Calculated properties

PBE0-D3(BJ)//ωB97X-D3(BJ) predicts that RuOCl2 → RuOCl + Cl (gas phase) (remark: not checked against measurements; a ground state's spin is unsure) has a bond dissociation energy at 0 K of 3.46 eV.
B2GP-PLYP-D3(BJ)//ωB97X-D3(BJ) gives the gas-phase dissociation MoO2H → Mo(O)H + O (remark: not checked against measurements) a bond dissociation energy at 0 K of 6.73 eV.
PBE0-D3(BJ)//ωB97X-D3(BJ) predicts that the gas-phase dissociation NHiPr → (CH3)2CNH + H (parent molecule: isopropylaminyl radical) (remark: not checked against measurements) has a bond dissociation energy at 0 K of 1.05 eV.
r2SCAN-D4//ωB97X-D3(BJ) gives the gas-phase dissociation NiF(acac) → Ni(acac) + F (acac: acetylacetonato) (remark: not checked against measurements) a bond dissociation energy at 0 K of 4.79 eV.
r2SCAN-D4//ωB97X-D3(BJ) predicts that the gas-phase dissociation Co(CO)(NO)(N2) → Co(CO)(N2) + NO (remark: not checked against measurements; the double hybrid and the other functionals disagree) has a bond dissociation energy at 0 K of 2.21 eV.
B2GP-PLYP-D3(BJ)//ωB97X-D3(BJ) predicts that C2H5I → CH3CHI + H (gas phase) (parent molecule: iodoethane) (remark: not checked against measurements) has a bond dissociation energy at 0 K of 4.10 eV.
B2GP-PLYP-D3(BJ)//ωB97X-D3(BJ) predicts that the gas-phase dissociation GaCl3(NMe3) → GaCl2(NMe3) + Cl (remark: not checked against measurements) has a bond dissociation energy at 0 K of 4.57 eV.
B2GP-PLYP-D3(BJ)//ωB97X-D3(BJ) gives the gas-phase dissociation SiH2(OMe) → SiH2 + OCH3 (remark: not checked against measurements) a bond dissociation energy at 0 K of 3.80 eV.